RPBE//rev-vdW-DF2 run on surface dissociation step CH2NH2* + * → CH2NH* + H* on Al/Ir-terminated IrAl(110) finished: activation barrier from the adsorbed reactant = 1.07 eV
B2GP-PLYP-D3(BJ)//ωB97X-D3(BJ) run on gaseous SnF4, name: tin tetrafluoride (remark: not checked against measurements) finished: vertical ionization energy = 15.54 eV, adiabatic ionization energy = 14.24 eV, vertical electron affinity = 1.54 eV, adiabatic electron affinity = 2.46 eV, anion vertical detachment energy = 3.99 eV
LAK run on Mo vacancy in a stack of amorphous Al2O3 between Mo(110) electrodes, topmost electrode plane facing the oxide at interface 1, 3 Al + 10 Mo ligands, N_s = 8.9×10¹³ cm⁻² (remark: one site in one model; the defect moves or rebonds away from this site; includes a wider rearrangement of the stack; not checked against measurements) finished: formation energy at the electrode's Fermi level (against bcc Mo) = 0.45 eV
transition-state theory on HSE06-D3(BJ)//r²SCAN+rVV10 run on amorphous HfO2 surface with an OH density of 6.7 nm⁻², H2 adsorbed on a full inhibitor layer of aniline (bound by aniline + OH* → C6H6N* + H2O; 4.2 per nm²), 1.19 nm² periodic slab, gas held at 10 Pa (remark: r2SCAN+rVV10 missed its lab check on layers' densities and losses; one patch of a glass that a learned potential made) finished: log10 of the equilibrium fractional coverage by the intact molecule, ignoring reactions (250 °C) = -9.4
B2GP-PLYP-D3(BJ)//ωB97X-D3(BJ) run on gaseous TiFCl2, name: dichlorofluorotitanium finished: vertical ionization energy = 9.22 eV
scalar-relativistic r²SCAN run on an isolated pair of neutral Se and Bi atoms, lowest electronic state found, spin-unrestricted finished: net number of unpaired spins (1.4 Å apart) = 1, net number of unpaired spins (1.5 Å apart) = 1, net number of unpaired spins (1.6 Å apart) = 1, net number of unpaired spins (1.8 Å apart) = 1, net number of unpaired spins (2 Å apart) = 1, net number of unpaired spins (2.2 Å apart) = 1
ωB97M-V without VV10//ωB97X-D3(BJ) run on gaseous Al(OEt), name: ethoxoaluminium (remark: not checked against measurements) finished: mean static electronic polarizability = 10.4 Å³
rev-vdW-DF2//r²SCAN+rVV10 run on clean Co(0001), reaction [C6H5N]H* + Ru(EtCp)2 → [C6H5N]Ru(EtCp)* + EtCpH (Ru(EtCp)2 = bis(ethylcyclopentadienyl)ruthenium) at a full inhibitor layer of aniline (bound by aniline → C6H6N* + ½ H2; 2.0 per nm²), 1.47 nm² supercell (remark: not checked against measurements) finished: transition-state energy (relative to the separated reactants) = 1.56 eV, activation barrier (from the adsorbed state) = 2.56 eV, reaction energy (from the separated reactants to the adsorbed products) = 1.53 eV, reaction energy (from the separated reactants to the separated products) = 0.29 eV